First-principles data

Task: estimate the transition-state theory on r2SCAN+rVV10 result for the reaction B-O-H* + ZnEt2 → B-O-ZnEt* + C2H6 (next cycle's ligand exchange; following O-H* + BCl3 → O-BCl2* + HCl and then O-BCl2* + H2O → O-BCl(OH)* + HCl and then O-BCl(OH)* + H2O → O-B(OH)2* + HCl; the grafted B is bonded to one O of the surface) on α-cristobalite SiO₂(101) with a single-silanol density of 4.9 nm⁻² (periodic cell with a 1.63 nm² cross section) (remark: this method missed its lab check on barriers).
Answer: log10 of the rate constant of crossing the barrier in s⁻¹ (from the adsorbed state, 300 °C) 8.2 and log10 of the rate constant of crossing the barrier in s⁻¹ (from the adsorbed state, 400 °C) 8.8